First-principles data

We ran r²SCAN+D3(BJ)-ATM on Zn$_4$S$_3$Se (space group P3m1, #156) (remark: without LO-TO splitting) and found that its highest-frequency Γ mode without LO–TO splitting is 343 cm⁻¹.

When BaGaBO$_3$Cl$_2$ (space group P6$_3$/m, #176) is calculated with DFT (PBEsol), the volumetric mass density is 4.266 g/cm³, the average nearest-neighbor distance is 1.909 Å, the cell length a is 5.189 Å, the c lattice constant is 11.24 Å and the mean first-shell distance at the Cl site is 2.398 Å.

We ran DFT (PBE) on CdZnO$_2$ (space group P3m1, #156) (under biaxial strain of +3% in the (0001) plane) and found that its cell length a is 3.533 Å, its c lattice constant is 5.511 Å, its volumetric mass density is 5.847 g/cm³, its average nearest-neighbor distance is 2.060 Å, its distance from cadmium to the closest atom in its first coordination shell is 2.186 Å and its longest Cd bond length in the first coordination shell is 2.242 Å.

When Rb3Mn2O2F7 (space group C2/c) is calculated with r2SCAN meta-GGA, the largest atomic spin magnetic moment is 2.580 Bohr magnetons.

When BaCrNiO$_4$ (space group Pmmn, #59) is calculated with PBE+U, the net magnetization is 0.57 μ_B/atom.

We ran DFT (PBE) on Li$_2$HfWO$_6$ (space group R3, #146) and found that its directionally averaged hole effective mass (harmonic mean) is 2.304 m_e, its polycrystalline shear modulus in the Voigt-Reuss-Hill approximation is 82.80 GPa, its VRH-averaged elastic modulus E is 201.9 GPa, its stiffness matrix element C11 is 215.8 GPa and its stiffness matrix element C12 is 47.68 GPa.

We ran revPBE on RuFeTe2Se2 (space group No. 10) (remark: doubtful) and found that its lowest Γ-point phonon frequency excluding acoustic modes (imaginary reported as negative) is 106.6 cm⁻¹.

When Ni2InSn (space group Fm-3m) (-1% biaxial strain in the (001) plane) is calculated with DFT (PBE), the near-Fermi-level density of states (DOS, window half-width ≈ 0.2 eV) is 0.336 states/eV per atom, the avg. Fermi velocity v$_F$ is 7.748 10⁵ m/s and the strain-induced change in total energy is 1.385 meV atom⁻¹.